{"compound": "CdI2-type MgI2", "system": "2D slab, 1 monolayer", "method": "HSE06@PBE", "valence band maximum below the vacuum level [eV]": 6.99}
{"compound": "Al1 N3 Zr2", "space_group": "#139", "method": "r2SCAN", "calculated band-gap energy [eV]": 0.00}
{"compound": "C1 Zr1", "space_group": "#71", "method": "PBEsol", "a-axis length [angstrom]": 3.303, "b [angstrom]": 3.304, "c [angstrom]": 4.670, "ρ [g/cm^3]": 6.727, "average nearest-neighbor distance ⟨dNN⟩ [angstrom]": 2.335, "mean interatomic distance between zirconium and its 6 nearest neighbouring atoms [angstrom]": 2.336, "measured": "C1 Zr1 (Fm-3m): density 6730 kg/m³"}
{"compound": "Al1 In1 N4 Sc2", "space_group": "#47", "method": "PBEsol0", "remark": "doubtful: it includes the strain energy of another functional's geometry", "formation energy referenced to the Pmmm phases of Sc3AlN4 and In3AlN4 [meV per atom]": 10.20}
{"compound": "F2 Na1 Tl1", "space_group": "#166", "system": "Pb(Na), 1 in every 7 substituted", "method": "SCAN", "remark": "doubtful: it includes the strain energy of another functional's geometry", "ΔE_sub [eV]": 2.30}
{"compound": "WMoS2Se2", "space_group": "Pm", "system": "sheet, 1 layer", "method": "PET-OMAD-S+D3(BJ) (machine-learned potential)", "cleavage energy [J m-2]": 0.88}
{"compound": "Cd1 Pt1 Y1", "space_group": "#107", "system": "neutral V(Cd), 27-atom supercell", "method": "PBEsol", "average outward displacement of the defect's nearest neighbors [angstrom]": -0.082, "maximum host-atom displacement Δr_max [angstrom]": 1.091}
{"compound": "C1 Co1 O3", "space_group": "#167", "system": "Ni(Co), 1 in every 8 substituted", "method": "SCAN", "calculated width of the largest electronic gap close to EF [eV]": 1.842, "calculated energy of the lowest unoccupied state relative to the highest occupied state [eV]": 1.842}
{"compound": "W3AlMo2N6", "space_group": "Cm", "system": "neutral N vacancy (next to 1 Al, 1 Mo and 4 W), 36-atom cell, from the pure elements", "method": "MACE-MPA-0 (machine-learned potential)", "formation energy [eV]": 1.43}
{"compound": "Mo1 Si6 W2", "space_group": "#69", "system": "(001) slab, thickness t = 13.7 Å", "method": "PBE", "surface energy γ [J m-2]": 2.29}
{"compound": "Ga2 N1 P1", "space_group": "#160", "system": "(11-20) slab, thickness t = 7.0 Å", "method": "MS2", "remark": "doubtful: it includes the strain energy of another functional's geometry", "surface energy γ [J m-2]": 0.56}
{"compound": "In5NP3As", "space_group": "Imm2", "system": "(010) surface, 4.1 Å film", "method": "PBEsol", "CBM depth below vacuum [eV]": 4.50}
{"compound": "Ni1 Pt1 Si1", "space_group": "#119", "system": "(100) slab, thickness t = 9.7 Å", "method": "r2SCAN", "remark": "doubtful: it includes the strain energy of another functional's geometry", "surface energy γ [J m-2]": 1.62}
{"compound": "Ag2 In1 Sn1", "space_group": "#11", "system": "(010) slab, thickness t = 7.4 Å", "method": "r2SCAN", "vacuum work function [eV]": 4.29}
{"compound": "S1 Se7 W4", "space_group": "#8", "system": "2D slab, 2-layer-thick film", "method": "LDA", "remark": "doubtful", "CBM depth below vacuum [eV]": 3.91}
{"compound": "As3 Ga2 In2 Sb1", "space_group": "#160", "system": "(11-20) slab, thickness t = 8.5 Å", "method": "PBEsol", "CBM depth below vacuum [eV]": 3.94}